Simulation summary

amorphous In-Ga-Zn-O (In:Ga:Zn = 5:1:6), O atom (bonded to 2 In and 2 Zn; 3.87 Å from the defect) at interstitial H (charge +1; as a hydroxyl; nearest metals Zn at 2.6 Å, In at 2.7 Å, In at 2.7 Å, In at 2.9 Å and Zn at 2.9 Å)
functional: LAK on r2SCAN geometries
remark: such values missed their lab check; a learned potential made the glass
¹⁷O quadrupole coupling constant (C_Q): 2.62 MHz

melt-quenched amorphous InGaZnO₄ (quench rate 270 K/ps), O atom (bonded to 1 In, 1 Ga and 1 Zn; 2.68 Å from the defect) at an O vacancy holding two H (charge 0; as two H on metals; the missing O was bonded to 2 Ga and 1 Zn; nearest metals Zn at 1.8 Å, Ga at 2.0 Å, Ga at 2.2 Å, In at 3.6 Å and Zn at 3.7 Å)
functional: LAK on r2SCAN geometries
remark: such values missed their lab check; a learned potential made the glass; includes a lasting rearrangement of the glass
¹⁷O quadrupole coupling constant (C_Q): 4.33 MHz

amorphous In-Ga-Zn-O (In:Ga:Zn = 1:1:2), O atom (bonded to 2 In and 2 Zn; 2.94 Å from the defect) at interstitial H (charge -1; as H on metal; nearest metals Ga at 1.6 Å, Zn at 1.9 Å, Zn at 2.3 Å, In at 3.0 Å and Zn at 3.2 Å)
functional: HSE06 on r2SCAN geometries
remark: such values missed their lab check; a learned potential made the glass; usually not the lowest form at this charge; includes a lasting rearrangement of the glass
¹⁷O quadrupole coupling constant (C_Q): -2.00 MHz

amorphous GaZnO_x (Ga/Zn = 1/5), O atom (bonded to 4 Zn; 3.03 Å from the defect) at an O vacancy (charge +2; the missing O was bonded to 4 Zn; nearest metals Zn at 2.4 Å, Zn at 2.5 Å, Zn at 2.5 Å, Zn at 2.7 Å and Zn at 3.6 Å)
functional: LAK on r2SCAN geometries
remark: such values missed their lab check; a learned potential made the glass
¹⁷O quadrupole coupling constant (C_Q): 2.86 MHz

amorphous In-Ga-Zn-O (In:Ga:Zn = 4:2:3), O atom (bonded to 2 Ga and 1 Zn at 1.85 to 1.89 Å), pristine, quenched model 6
functional: LAK on r2SCAN geometries
remark: such values missed their lab check; a learned potential made the glass
¹⁷O quadrupole coupling constant (C_Q): 4.43 MHz

amorphous In-Zn oxide (In:Zn = 1:1), O atom (bonded to 1 In and 3 Zn; to 1 In and 2 Zn without the defect; 3.02 Å from the defect) at an O vacancy (charge 0; the missing O was bonded to 3 In and 1 Zn; nearest metals In at 2.0 Å, In at 2.4 Å, Zn at 2.6 Å, In at 2.8 Å and Zn at 3.4 Å)
functional: HSE06 on r2SCAN geometries
remark: such values missed their lab check; a learned potential made the glass
¹⁷O quadrupole coupling constant (C_Q): -2.20 MHz

amorphous Ga-Zn oxide (Ga:Zn = 5:1), O atom (bonded to 2 Ga and 1 Zn at 1.82 to 1.96 Å), defect-free, quenched sample 1
functional: r2SCAN with semicore states
remark: such values missed their lab check; a learned potential made the glass
¹⁷O quadrupole coupling constant (C_Q): 4.56 MHz

amorphous In-Ga-Zn-O (In:Ga:Zn = 2:2:1), O atom (bonded to 3 In and 1 Ga; to 2 In and 1 Ga without the defect; 3.80 Å from the defect) at interstitial H (charge -1; as H on metal; nearest metals In at 1.8 Å, In at 2.1 Å, Ga at 3.3 Å, Zn at 3.4 Å and In at 3.6 Å)
functional: r²SCAN
remark: such values missed their lab check; a learned potential made the glass; usually not the lowest form at this charge
¹⁷O quadrupole coupling constant (C_Q): 3.40 MHz
asymmetry parameter η of the electric field gradient tensor: 0.87